Crystal & Space group & System & Method & Quadrupole coupling eQVzz/h of ⁶⁹Ga [MHz] & Net spin on the atom (in its Voronoi cell) [electrons] \\
\hline
wurtzite GaN & P63mc & Zn–Zn complex (ZnGa–ZnGa), charge -1, spin 1/2, about Cs symmetry, nucleus: Ga with 4 N at 1.93 to 1.96 Å, 4.91 Å from the atom with the most spin, mean of 2 alike & r²SCAN on HSE06 geometries & -5.71 & 0.003 \\